DFT-LDA run on rutile TiO₂ (space group P4₂/mnm, #136), neutral interstitial H, 24-site supercell (remark: doubtful) finished: total spin moment per cell = 0.000 Bohr magnetons, maximum local spin moment = 0.000 Bohr magnetons
DFT (PBEsol) run on LaSc2RuO6 (space group R3), Zr substituting for Sc (site 2 of 2), 25% Zr finished: total spin moment per cell = 1 Bohr magnetons, maximum local spin moment = 0.398 Bohr magnetons
HSE06 hybrid DFT run on TaNb₃S₄Se₄ (space group P3m1, #156), vanadium atom occupying a Nb lattice site (site 2 of 3), on 1 of 9 sublattice sites finished: total spin moment per cell = 8.551 Bohr magnetons, maximum local spin moment = 1.593 Bohr magnetons
DFT (PBE) run on Y₂TaNbO₈ (space group C2, #5), Zr atom occupying an Y lattice site (site 2 of 2), on 1 of 4 sublattice sites finished: total spin moment per cell = 1 Bohr magnetons, maximum local spin moment = 0.331 Bohr magnetons
DFT (PBE) run on zinc-blende AlAs (space group F-43m, #216), neutral Al monovacancy, 32-site supercell (remark: doubtful: the moment doesn't fit the electron count, so bands are partly filled on this k-mesh) finished: total spin moment per cell = 1.888 Bohr magnetons, maximum local spin moment = 0.163 Bohr magnetons
PBE+D3(BJ) run on InAl₅P₆ (space group P3m1, #156), neutral P monovacancy (site 2 of 6), 48-site supercell (remark: doubtful: the moment doesn't fit the electron count, so bands are partly filled on this k-mesh) finished: total spin moment per cell = 0.556 Bohr magnetons, maximum local spin moment = 0.098 Bohr magnetons
DFT (PBE) run on wurtzite GaN (space group P6₃mc, #186), Fe atom occupying a Ga lattice site, on 1 of 24 sublattice sites finished: total spin moment per cell = 5 Bohr magnetons, maximum local spin moment = 3.667 Bohr magnetons
DFT (PBEsol) run on boron subarsenide (B₆As), neutral As monovacancy, 56-site supercell finished: total spin moment per cell = 0.926 Bohr magnetons, maximum local spin moment = 0.210 Bohr magnetons
PW91 run on SnGeSiN4 (space group P21/m), B substituting for Ge, 25% B finished: total spin moment per cell = 1 Bohr magnetons, maximum local spin moment = 0.156 Bohr magnetons
r2SCAN meta-GGA run on HfGeZrTiO₈ (space group C2, #5), neutral interstitial Cu, 24-site supercell finished: total spin moment per cell = 1 Bohr magnetons, maximum local spin moment = 0.791 Bohr magnetons
DFT (PBE) run on Hf2TiSnO8 (space group P2), As substituting for O (site 4 of 4), 1 in 32 finished: total spin moment per cell = 1 Bohr magnetons, maximum local spin moment = 0.269 Bohr magnetons
DFT (PBE) run on HgZn₂Sn₃P₆ (space group P-4m2, #115), Ga atom occupying a Sn lattice site (site 2 of 2), on 1 of 6 sublattice sites (remark: doubtful) finished: total spin moment per cell = 0.397 Bohr magnetons, maximum local spin moment = 0.029 Bohr magnetons
r2SCAN0 run on FeSbO₄ (space group Cmmm, #65), neutral Sb monovacancy, 24-site supercell (remark: doubtful) finished: total spin moment per cell = 0.250 Bohr magnetons, maximum local spin moment = 3.908 Bohr magnetons
DFT (PBE) run on Mg₃VN₃ (space group Cmcm, #63), S atom occupying a N lattice site (5-fold site), on 1 of 12 sublattice sites finished: total spin moment per cell = 0.975 Bohr magnetons, maximum local spin moment = 0.907 Bohr magnetons
DFT (PBEsol) run on ordered Cd₀.₅Hg₀.₅Te (space group R3m, #160), neutral Hg monovacancy, 28-site supercell (remark: doubtful: the moment doesn't fit the electron count, so bands are partly filled on this k-mesh) finished: total spin moment per cell = 0.636 Bohr magnetons, maximum local spin moment = 0.044 Bohr magnetons
PBE+D3 run on fluorite-type SrCl2 (space group Fm-3m), neutral H interstitial, 24-atom cell finished: total spin moment per cell = 1 Bohr magnetons, maximum local spin moment = 0.735 Bohr magnetons
vdW-DF run on ordered Hf₀.₅Ti₀.₅O₂ (space group Pmc2₁, #26), Sc atom occupying a Ti lattice site, on 1 of 4 sublattice sites finished: total spin moment per cell = 1 Bohr magnetons, maximum local spin moment = 0.197 Bohr magnetons
AM05 run on Mg₄H₇F (space group Amm2, #38), Ag atom occupying a Mg lattice site (site 1 of 3), on 1 of 8 sublattice sites finished: total spin moment per cell = 1 Bohr magnetons, maximum local spin moment = 0.257 Bohr magnetons
DFT (PBEsol) run on Fe₄Co₃Pd (space group Im-3m, #229), neutral Co monovacancy, 32-site supercell (remark: doubtful) finished: total spin moment per cell = 66.09 Bohr magnetons
WC run on CdInAlO₄ (space group R3m, #160), Ag atom occupying a Cd lattice site, on 1 of 4 sublattice sites finished: total spin moment per cell = 1 Bohr magnetons, maximum local spin moment = 0.299 Bohr magnetons
mBJ run on stishovite (SiO₂), N atom occupying an O lattice site, 6.25% N substitution finished: total spin moment per cell = 1 Bohr magnetons, maximum local spin moment = 0.648 Bohr magnetons
r2SCAN+D3(BJ) run on wurtzite GaAs (space group P6₃mc, #186), neutral As monovacancy, 36-site supercell (remark: doubtful: the moment doesn't fit the electron count, so bands are partly filled on this k-mesh) finished: total spin moment per cell = 0.801 Bohr magnetons, maximum local spin moment = 0.065 Bohr magnetons
r2SCAN meta-GGA run on rhombohedral Al₄C₃ (space group R-3m, #166), Si atom occupying an Al lattice site (site 1 of 2), on 1 of 16 sublattice sites (remark: doubtful) finished: total spin moment per cell = 0.125 Bohr magnetons, maximum local spin moment = 0.002 Bohr magnetons
TPSS run on Sc₅In₂N₇ (space group C2/m, #12), neutral Sc monovacancy (site 1 of 3), 28-site supercell (remark: doubtful: the moment doesn't fit the electron count, so bands are partly filled on this k-mesh) finished: total spin moment per cell = 1.746 Bohr magnetons, maximum local spin moment = 0.222 Bohr magnetons
DFT (PBE) run on Li₂CdGeO₄ (space group C222₁, #20), neutral Cd monovacancy, 32-site supercell finished: total spin moment per cell = 2 Bohr magnetons, maximum local spin moment = 0.381 Bohr magnetons
DFT (PBEsol) run on Li16Nb2N8O (space group R-3), neutral Li vacancy (next to 6 Li, 3 N and 1 O), 27-atom cell finished: total spin moment per cell = 0.998 Bohr magnetons, maximum local spin moment = 0.137 Bohr magnetons
DFT (PBE) run on CsNbWO₆ (space group Imma, #74), neutral W monovacancy, 36-site supercell finished: total spin moment per cell = 6.002 Bohr magnetons, maximum local spin moment = 0.606 Bohr magnetons
DFT (PBE) run on ordered W₀.₅Mo₀.₅O₂ (space group P-6m2, #187), Bi atom occupying a W lattice site, on 1 of 4 sublattice sites (remark: doubtful) finished: total spin moment per cell = 0.000 Bohr magnetons, maximum local spin moment = 0.000 Bohr magnetons
DFT (PBEsol) run on rutile MgF₂ (space group P4₂/mnm, #136), neutral native F interstitial, biaxial ε∥ = -2.4% on (001), 24 atoms/cell finished: total spin moment per cell = 1 Bohr magnetons, maximum local spin moment = 0.412 Bohr magnetons
rSCAN run on hydrophilite (CaCl₂), S atom occupying a Cl lattice site, 25% S substitution finished: total spin moment per cell = 1 Bohr magnetons, maximum local spin moment = 0.677 Bohr magnetons
r2SCAN meta-GGA run on YScAlN₃ (space group P3m1, #156), neutral N monovacancy (next to 3 Sc and 3 Y), 24-site supercell (remark: doubtful) finished: total spin moment per cell = 0.126 Bohr magnetons, maximum local spin moment = 0.021 Bohr magnetons
vdW-DF run on NiBr₂ (space group R-3m, #166), In atom occupying a Ni lattice site, 25% In substitution finished: total spin moment per cell = 5.016 Bohr magnetons, maximum local spin moment = 1.256 Bohr magnetons